Computed values

Task: estimate the rVV10 result for LaScH2ClI3 in P3m1.
Answer: lowest optical phonon frequency at Γ (imaginary shown as negative) 12.25 1/cm

Task: estimate the SevenNet-0 (machine-learned potential) result for SbGaCl6 in R-3 (remark: without LO-TO splitting).
Answer: ω_max(Γ) 290 1/cm